Mg2ScAu (F-43m) / MACE-MPA-0 (machine-learned potential) / B_0: 70 GPa
ordered Nb0.5Ta0.5C (P4mm) / DFT-PBEsol / B_0: 332 GPa
Cr3WSb8 (P422) / MACE-MPA-0 (machine-learned potential) / B_0: 65 GPa
VPt2Ag (P4/mmm) / PET-OMat-S (machine-learned potential) / B_0: 168 GPa
CaAuP (P63/mmc) / DFT-PBEsol / B_0: 78 GPa
BiSAt (P21/m) / rVV10 / B_0: 19 GPa
Pd2Cl5F3 (Cm) / PET-MAD-S 1.6 (machine-learned potential) / B_0: 33 GPa
Ba2SrSnSe3S (Pm) / DFT-PBEsol / B_0: 44 GPa
Ca4Mg4SnGe3 (I4mm) / DFT-PBEsol / B_0: 46 GPa
Ti2Ge3C5 (P3m1) / DFT-PBEsol / B_0: 176 GPa
CsClF6 (R-3m) / PET-MAD-S 1.6+D3(BJ) (machine-learned potential) / B_0: 16 GPa
SrCaCd4O6 (C2) / DFT-PBEsol / B_0: 126 GPa
HgP2 (Pna2_1) / DFT-PBEsol / B_0: 65 GPa
Li2SnGeTe4 (Fmm2) / PET-OMat-S (machine-learned potential) / B_0: 17 GPa
AuCu2Zn (I4/mmm) / DFT-PBEsol / B_0: 155 GPa
V2CoSi2 (Immm) / PET-OMat-S (machine-learned potential) / B_0: 193 GPa